DFT results

Cu₂SnSiP₄ in I-4, tetragonal by PET-OMAD-S (machine-learned potential) => lowest optical phonon at the zone centre (negative if imaginary) 87.53 cm⁻¹
Ag-Cu compound AgCu₈ in I4/mmm, tetragonal by PET-OMat-S (machine-learned potential) => lowest optical phonon at the zone centre (negative if imaginary) 55.92 cm⁻¹
hcp Mg in P63/mmc, +3% biaxial strain in the (0001) plane by DFT-LDA (remark: doubtful: the k-mesh, or the interpolation on it, may be too coarse) => lowest optical phonon at the zone centre (negative if imaginary) 132.1 cm⁻¹
AgIn₃As₂S₂ in P-4m2, tetragonal by PET-MAD-S 1.6 (machine-learned potential) => lowest optical phonon at the zone centre (negative if imaginary) 29.38 cm⁻¹
La-Cu-Li compound La₃Cu₂Li₄ in C2/m, monoclinic by DFT (PBEsol) => lowest optical phonon at the zone centre (negative if imaginary) 45.86 cm⁻¹
Ti-Zn-Ga compound TiZnGa in P6₃/mmc, hexagonal by DFT-LDA => lowest optical phonon at the zone centre (negative if imaginary) 23.07 cm⁻¹
Gd9ZnGa2 in Cmmm by SevenNet-0 (machine-learned potential) => lowest optical phonon at the zone centre (negative if imaginary) 33.52 cm⁻¹
Lu-Ga-Al compound LuGa₂Al₂ in I4/mmm, tetragonal by DFT (PBEsol) => lowest optical phonon at the zone centre (negative if imaginary) 84.14 cm⁻¹
Mn8Ru3Pd in P4/mmm by PET-OMat-S (machine-learned potential) => lowest optical phonon at the zone centre (negative if imaginary) 65.50 cm⁻¹
C4F6 in R-3m, +1% biaxial strain in the (0001) plane by HSE06+D3 => lowest optical phonon at the zone centre (negative if imaginary) -42.71 cm⁻¹
BaPbBr in R-3m by vdW-DF-cx => lowest optical phonon at the zone centre (negative if imaginary) 52.90 cm⁻¹
carbon dioxide (CO₂) in P4₂/mnm, tetragonal, pressurized to 2 GPa by vdW-DF3-opt1 => lowest optical phonon at the zone centre (negative if imaginary) 132.0 cm⁻¹